Simulation summary

formula	symmetry	case	functional	remark	result
VCuBiO5	P21/c	-	r2SCAN+rVV10	-	energy of formation -1.77 eV/atom
Sr2CoRh	R3m	-	GGA-PBEsol	-	energy of formation -0.04 eV/atom
HfMg4N4	P1	-	r²SCAN	-	net moment 0.00 μB/atom
SnAu2S4	P-1	no spin	r2SCAN+rVV10	-	volume 25.6 Å³/atom
Cu2Be2GeO5	Ibam	-	r²SCAN	-	net moment 0.00 μB/atom
HfPb5O8	P2/m	-	r2SCAN+rVV10	-	energy of formation -1.77 eV/atom
Sc4ZrN2	R-3m	-	r²SCAN	the magnetic order is undecided	largest atomic moment 0.53 μB; magnetisation 0.14 T; size of the spin polarisation at Fermi level 8 %; lead of parallel spins over the best other order 0.0 meV per magnetic atom
Ba2ScOsO6	Fm-3m	-	r²SCAN	-	net moment 0.00 μB/atom